First-principles data

r²SCAN predicts that a (102) slab of tetragonal Bi2 Br1 Dy1 O4 in P4/mmm (outermost layer O, subsurface O and Bi, from the bulk band edges) (remark: 4f levels left out) has an ionisation energy of 6.0 eV. HSE predicts that a (210) slab of orthorhombic K2InCl5·H2O in Pnma (outermost layer H, subsurface KClO, from the bulk band edges) has an ionisation energy of 7.6 eV.